First-principles data

| formula | symmetry | case | theory | remark | result |
|---|---|---|---|---|---|
| amorphous In-Ga-Zn oxide (In:Ga:Zn = 1:1:4) | - | O atom (neighbours Zn at 1.92 Å (which has 4 O), Ga at 1.96 Å (5 O), Zn at 1.96 Å (5 O), Zn at 2.24 Å (5 O)), defect-free, quenched sample 1, 1 eV broadening, energy scale calibrated to ZnO's measured peak | r²SCAN with a full core hole | such values missed their lab check; a learned potential made the glass | leading-edge position of the O K-edge XAS at σ_abs = 0.25 Mb 531.95 eV; O K-edge XAS centroid (528–548 eV) 539.12 eV; oxygen K-edge absorption peak energy (1st of 4 peaks) 533.7 eV; position of the 2nd of 4 oxygen K-edge absorption peaks 538.2 eV; energy of the 3rd of 4 absorption maxima at the oxygen K edge 542.7 eV; oxygen K-edge absorption peak energy (4th of 4 peaks) 547.2 eV |
| gas-phase reaction SiCl3CH2CHCH2 → SiCl3CHCHCH2 + H | - | - | RPBE//PBE0-D3(BJ) | not checked against measurements | ΔHr(T = 298 K) 325.3 kJ mol⁻¹ |
| wurtzite ZnO | P63mc | Cu on Zn's site next to F on O's site, charge 0, atom: F with 3 Zn at 2.06 to 2.08 Å, part of the defect | PBEsol ΔSCF on r²SCAN geometries | such values missed their lab check, which had only other elements | F 1s BE shift referenced to the fluorine-on-oxygen defect with charge +1 -0.68 eV |
| (CH3)3CN(a) → CH3C(CH2)(CH3)N(a) + H(a) on the Mo(321) facet | - | - | harmonic transition-state theory on optB88-vdW//rev-vdW-DF2 | the same calculation in rev-vdW-DF2 missed its lab check on barriers | log10 of the forward rate coefficient in s⁻¹ at 200 °C 4.4; log10 of the forward rate coefficient in s⁻¹ at 300 °C 5.7; log10 of the forward rate coefficient in s⁻¹ at 400 °C 6.6; log10 kb (s⁻¹ per site, unit coverages) at 300 °C -0.2 |
| reaction [AsO(OH)3](aq) ⇌ [AsO2(OH)2]⁻(aq) + H⁺(aq) | - | - | ωB97M-V/SMD//B3LYP-D4 with no outer waters and a literature proton hydration energy | this method missed its lab check; the method's mean absolute error on like measurements is 4.1 log units | acid dissociation constant (pKa) at 25 °C 3.2; ΔrG° at 25 °C 18.1 kJ mol⁻¹ |
| gas-phase protolysis Si(CH3)3(N(CH3)2) + HCOOH → Si(CH3)3(OCHO) + HN(CH3)2 | - | - | ωB97M-V//ωB97X-D3(BJ) | this method missed its lab check on activation energies | ΔH‡ (298 K, singlet path, vs. separated reactants) 5.8 kJ mol⁻¹ |
| amorphous Ga2O3 (a-Ga2O3) | - | O atom (bonded to 3 Ga; 3.13 Å from the defect) at an O vacancy (charge 0; the missing O was bonded to 3 Ga; nearest metals Ga at 1.5 Å, Ga at 1.6 Å, Ga at 2.5 Å, Ga at 3.3 Å and Ga at 3.3 Å) | r2SCAN meta-GGA | not checked against measurements; a learned potential made the glass; with the core hole its sign may differ | initial-state ΔBE(O 1s) vs. the O mean in the defect-free film -0.57 eV; initial-state O 1s core-level binding energy shift relative to the same atom in the defect-free structure -0.22 eV |
| MoF6 adsorbed on a clean amorphous InGaZnO4 surface | - | adsorbed as the whole molecule, 0.86 per square nanometre | r²SCAN+rVV10 | partly dissociated, with a bond stretched by over 18%; one small patch, and a learned potential made the glass; a bond of the surface opens | shortest F_ads–Zn_surf bond distance 2.18 Å; shortest F_ads–Ga_surf bond distance 1.83 Å; shortest Mo_ads–O_surf bond distance 1.77 Å; largest Δd(Mo-F) on adsorption 0.456 Å |
| the gas-phase dissociative ionization e⁻ + Ge(CF3) → Ge⁺ + CF3 + 2 e⁻ | - | - | CCSD(T)//ωB97X-D3(BJ) | not checked against measurements | thermochemical reaction threshold ΔE(0 K) 10.35 eV |
| amorphous phase of In-Ga-Zn-O with 10:1:1 cation stoichiometry | - | O atom (bonded to 3 In and 1 Ga; 3.09 Å from the defect) at interstitial H (charge +1; as a hydroxyl; nearest metals In at 2.5 Å, In at 2.6 Å, Zn at 2.8 Å, In at 3.1 Å and Ga at 3.3 Å) | HSE06 on r²SCAN geometries | such values missed their lab check; a learned potential made the glass; the sign means little, as η is near 1 | nuclear quadrupole coupling constant C_Q of ¹⁷O 2.49 MHz |
| Cu interstitial in a-GeS2 | - | net charge -1, mean of per-cell minimum-energy sites | r2SCAN meta-GGA | this method missed its lab check; a learned potential made the glass; the guest binds to a flaw of the glass in some cells | dNN of Cu 2.21 Å |
| gaseous Ir(C5Me5)(CO)2⁺ | - | doublet, cation of: dicarbonyl(pentamethylcyclopentadienyl)iridium | ωB97X-D3(BJ) | - | q_Hirshfeld(Ir) 0.18 e; Hirshfeld charge on the pentamethylcyclopentadienyl ligand 0.60 e; Hirshfeld fragment charge of each CO ligand 0.11 e; Hirshfeld spin population ρ_spin(Ir) 0.41; Hirshfeld spin population on the pentamethylcyclopentadienyl ligand 0.36; Hirshfeld spin per CO 0.11 |